Calculated properties

Calculations on Sc2Ag4In3 (P-3m1, No. 164) with DFT (r2SCAN) yield a worst-axis resistivity scaling figure of merit ρ_0 × λ of 21.2 ×10⁻¹⁶ Ω m².

Calculations on Rb4Au7Sn2 (R-3m, No. 166) with DFT (r2SCAN) yield a worst-axis resistivity scaling figure of merit ρ_0 × λ of 57.2 ×10⁻¹⁶ Ω m².

Calculations on Zr3TcHg2 (P4/mmm) with DFT (r2SCAN) yield a worst-axis resistivity scaling figure of merit ρ_0 × λ of 18.1 ×10⁻¹⁶ Ω m².

With DFT (r2SCAN), we obtain for Hf2Ni2Ga (Cmmm, No. 65) a worst-axis resistivity scaling figure of merit ρ_0 × λ of 19.6 ×10⁻¹⁶ Ω m².